Computed values

crystal	space group	case	theory	remark	result
B2NP	P-4m2	at 2 GPa	LDA	-	computed minimum direct band gap 0.325 eV
PtRhB2	I-4m2	at 4.5 GPa	r2SCAN+SOC	-	DOS within ~0.2 eV of E_F 0.459 states/eV per atom; Fermi-surface average of v_F 4.844 10⁵ m/s
AgCd2AlS4	I-42m	-	PET-OMat-S+D3(BJ) (machine-learned potential)	without LO-TO splitting	maximum zone-center phonon frequency (no LO-TO splitting) 431 1/cm
ZnCdSn2P2As2	C2	+3% uniaxial strain along [001]	PBEsol	-	volume 25.2 Å³ per atom